Formula	Symmetry	Functional	Remark	Static dielectric constant κ
CsBiTe2	R3m	PBEsol	doubtful	27